Computed values

| Formula | Theory | Remark | Result |
|---|---|---|---|
| HF with added CF₃CO₂H (10000 Pa, 290 °C) | B3LYP-D3(BJ) saddle energies with OrbMol vibrations in Eyring rates | the pressure is the additive's, beside 1,000 Pa of HF | helper's share of the nitride's rate 0.91; log10 of the nitride's etch rate in nm/min -1.45; log10 of the selectivity for nitride 3.46 |
| HF + O=C(O)C(F)(F)C(F)(F)F (225 °C, 1000 Pa) | B3LYP-D3(BJ) saddle energies with OrbMol vibrations in Eyring rates | the pressure is the additive's, beside 1,000 Pa of HF | helper's share of the nitride's rate 0.88; log10 of the selectivity for nitride 4.12 |
| HF with CC(F)(F)C(=O)O at 250 °C and 10000 Pa | B3LYP-D3(BJ) saddle energies with OrbMol vibrations in Eyring rates | the pressure is the additive's, beside 1,000 Pa of HF | helper's share of the nitride's rate 0.94; log10 of the selectivity for nitride 4.03 |